Simulation summary

## tetragonal Pt3Rh [I4/mmm]
DFT-r2SCAN results
intraband plasma frequency: 7.38 eV
r.m.s. Fermi speed: 4.94 ×10⁵ m/s
electrical resistivity times electron MFP: 5.24 ×10⁻¹⁶ Ω m²
ωp,min: 6.97 eV
plasma frequency along the direction where it is highest: 7.58 eV
best-axis ρλ: 5.01 ×10⁻¹⁶ Ω m²

## monoclinic AuAgSb4 [P2_1/c]
r²SCAN+rVV10 results
interband ε2 at 3 eV: 16
interband ε2 at 5 eV: 4.7

## orthorhombic PtIr3V2 [Cmmm]
DFT-r2SCAN results
V-site μ_spin magnitude (incl. SOC): 0.83 μ_B
total spin moment (SOC included): 1.44 μB per formula unit

## monoclinic Pd2Ca3As4 [C2/m]
DFT-r2SCAN results
density of electronic states at εF: 0.37 per eV per atom

## monoclinic Ni2MgCa2 [C2/c]
DFT-r2SCAN results
Ni–Ni nearest-neighbor distance: 2.31 Å
shortest Mg–Ni bond length: 2.63 Å
shortest Ca–Ni bond length: 2.97 Å

## rhombohedral Bi2BaO4 [R-3m]
r²SCAN+rVV10 shifted to the HSE06 gap results
refractive index n (λ → ∞): 2.16
high-frequency relative permittivity: 4.67
n at 589 nm: 2.26
birefringence in the long-wavelength limit: 0.145
birefringence value (Δn) at λ = 589 nm: 0.189
Abbe number Vd: 14

## orthorhombic Al3Cu2Fe2 [Cmmm]
DFT-r2SCAN results
Fe 3d partial density of states at the Fermi level per eV per Fe atom: 0.49
Cu 3d partial density of states at the Fermi level per eV per Cu atom: 0.059
Al 3p partial density of states at the Fermi level per eV per Al atom: 0.17

## orthorhombic In5ZnSc2 [Amm2]
DFT-r2SCAN results
average QTAIM charge of Sc: 1.38 e
average QTAIM charge of Zn: -0.38 e
average QTAIM charge of In: -0.48 e